{"formula": "Mo3Nb3CN5", "sg": "P4mm, no. 99", "case": "lattice parameters set to Ta3Nb3CN5 values", "xc": "r²SCAN", "density of states within about 0.4 eV of the Fermi level [states/eV per atom]": 0.446}
{"formula": "B1 ZnO", "case": "C2/c symmetry prior to optimization", "xc": "MACE-MPA-0 (machine-learned potential)", "energy relative to the P42/mmc structure [meV/atom]": -151.0}